Simulation summary

BaSrTiSnO$_6$ [No. 82] | PBEsol0 (remark: doubtful: it includes the strain energy of another functional's geometry) | energy of mixing from Sr2TiSnO6 and Ba2TiSnO6 in the I4/m structure 9.831 meV/atom